Q: What does r²SCAN give for interstitial H atom in a symmetric Pt(111)/amorphous HfO2/Pt(111) structure (in the electrode, 3.0 Å from interface 1, 9.9×10¹³ cm⁻²) (remark: one site in one model)?
A: The closest-neighbor bond length of the H atom, to Pt is 1.8 Å and the net Bader charge of the H atom is -0.05 e.